With PBEsol+DMFT at 600 K with a fixed double counting, paramagnetic, we obtain for orthorhombic Fe3B (Pnma) (double counting: fixed, kelvin: 600) a paramagnetic DMFT band gap of 0.0 eV, a DMFT mass enhancement of 2.9, a DMFT-calculated electronic heat capacity coefficient per f.u. of 65.3 mJ/(mol K²), a largest screened local moment along one axis from paramagnetic DMFT of 1.6 Bohr magnetons and a largest equal-time local moment along one axis in DMFT of 2.26 Bohr magnetons.
Calculations on orthorhombic Ca₄Li₂Te₅ (Imm2) with PBE yield a ΔH_f of -1.43 eV atom⁻¹.